First-principles data

Crystal	Symmetry	Functional	Volume [Å³ per atom]
Li<sub>2</sub>AgVO<sub>4</sub>	Pmn2<sub>1</sub>, no. 31	HSEsol	11.6
GeSb<sub>2</sub>O<sub>7</sub>	C222<sub>1</sub>, no. 20	r²SCAN+rVV10	10.7